[r²SCAN] Hf2Pd(332) slab (I4/mcm): work function = 3.99 eV